Computed values

crystal  symmetry  case  method  remark  result
Ti3VRh4  I4/mmm, #139  -  HSE06  -  density of states N(E) averaged over approximately EF ± 0.2 eV 0.513 states/eV per atom; DOS spin polarization near EF -11.69 %; maximum spin magnetic moment on a single atom 2.098 μ_B
SnReSSe3  Pm, #6  -  GGA-PBEsol  -  density of states N(E) averaged over approximately EF ± 0.2 eV 0.591 states/eV per atom; DOS spin polarization near EF 31.04 %; maximum spin magnetic moment on a single atom 0.836 μ_B
RuCo4  I4/m, #87  -  r²SCAN  -  density of states N(E) averaged over approximately EF ± 0.2 eV 0.814 states/eV per atom; DOS spin polarization near EF -31.16 %; maximum spin magnetic moment on a single atom 1.868 μ_B
Pt3Si4  C2/m, #12  -  OFR2  -  density of states N(E) averaged over approximately EF ± 0.2 eV 0.340 states/eV per atom
W2CoPt2Si4  P3m1, #156  -  SOGGA11  -  density of states N(E) averaged over approximately EF ± 0.2 eV 0.502 states/eV per atom
arsenic monosulfide (AsS)  P63mc, #186  -  mBEEF  doubtful  density of states N(E) averaged over approximately EF ± 0.2 eV 0.835 states/eV per atom
Ta6FeP2  P-62m, #189  shear strain of +3.38% between the [1-100] and [11-20] directions  r²SCAN+SOC  -  density of states N(E) averaged over approximately EF ± 0.2 eV 0.636 states/eV per atom; strain energy 5.722 meV per atom; tangential stress 3.517 GPa
CoRu8  I4/mmm, #139  -  r²SCAN  -  density of states N(E) averaged over approximately EF ± 0.2 eV 1.065 states/eV per atom
VReSe4  Cm, #8  at p = 4 GPa  LDA  -  density of states N(E) averaged over approximately EF ± 0.2 eV 0.399 states/eV per atom
Pb4SiGe3  R3m, #160  -  MS1  -  density of states N(E) averaged over approximately EF ± 0.2 eV 0.399 states/eV per atom
Au2Ag2Ga  P4/mbm, #127  -  TASK  -  density of states N(E) averaged over approximately EF ± 0.2 eV 0.277 states/eV per atom
palladium disulfide (PdS2)  Pnnm, #58  (100) biaxial strain, ε = +1.2%  revTPSS  -  density of states N(E) averaged over approximately EF ± 0.2 eV 0.559 states/eV per atom
VMnCoNi  Pmmm, #47  -  GGA-PBEsol  doubtful  density of states N(E) averaged over approximately EF ± 0.2 eV 0.929 states/eV per atom; Fermi velocity averaged over the Fermi surface 2.850 10⁵ m/s; DOS spin polarization near EF 6.39 %; maximum spin magnetic moment on a single atom 1.720 μ_B; magnetocrystalline anisotropy per atom (positive favours an easy axis over an easy plane) -0.018 meV per atom; magneto-crystalline anisotropy energy (MAE) per volume (positive values favour an easy axis) -0.268 MJ/m³
Cu2HgGeSeTe3  Cm  +2.4% biaxial strain in the (001) plane  WC  -  density of states N(E) averaged over approximately EF ± 0.2 eV 0.067 states/eV per atom
USi3  Pm-3m  +0.5% biaxial strain in the (001) plane  r²SCAN+rVV10  -  density of states N(E) averaged over approximately EF ± 0.2 eV 0.679 states/eV per atom; Fermi velocity averaged over the Fermi surface 4.639 10⁵ m/s; strain energy 0.660 meV per atom; average in-plane stress (tensile positive) 1.356 GPa
beta′-TaRu  -  at p = 4 GPa  MS-B86bl  -  density of states N(E) averaged over approximately EF ± 0.2 eV 0.947 states/eV per atom; Fermi velocity averaged over the Fermi surface 5.141 10⁵ m/s